Calculated properties

| compound | case | functional | remark | result |
|---|---|---|---|---|
| reaction Ru(dmbd)(CO)3* + O* → Ru(CH3C(CH)C(CH2)CH3)(CO)3* + OH* on Ru(10-15) | dmbd: 2,3-dimethylbutadiene | harmonic transition-state theory on rev-vdW-DF2 | this method missed its lab check on barriers; only an estimate, as no saddle converged | log10 of the forward rate constant in site⁻¹ s⁻¹ at 200 °C and unit coverages -0.6; log10 of the forward rate constant in site⁻¹ s⁻¹ at 300 °C and unit coverages 2.0; log10 of the forward rate constant in site⁻¹ s⁻¹ at 400 °C and unit coverages 3.9; log10 of the reverse rate constant in s⁻¹ at 300 °C, per site at unit coverages -10.5 |
| BH₃(ads) → BH₂(ads) + H(ads) on Mo(110) at an O precoverage of 8.0 nm⁻² | surface cell area 1.12 nm² | harmonic transition-state theory on rev-vdW-DF2 | this method missed its lab check on clean surfaces' barriers; the layer rearranges into a higher form than its reference, and a lower one may exist | log10(k_1/s⁻¹), forward step, T = 200 °C 11.2; log10(k_1/s⁻¹), forward step, T = 300 °C 11.6; log10(k_1/s⁻¹), forward step, T = 400 °C 11.9 |
| the reaction SiN* → N* + Si* on Rh(211) | - | harmonic transition-state theory on r²SCAN+rVV10//rev-vdW-DF2 | the same calculation in rev-vdW-DF2 missed its lab check on barriers; the slab's lower magnetic state isn't used | log10(k_1/s⁻¹), forward step, T = 200 °C 3.7; log10(k_1/s⁻¹), forward step, T = 300 °C 5.4; log10(k_1/s⁻¹), forward step, T = 400 °C 6.5; log10 of the reverse rate constant in s⁻¹ at 300 °C, per site at unit coverages -0.4 |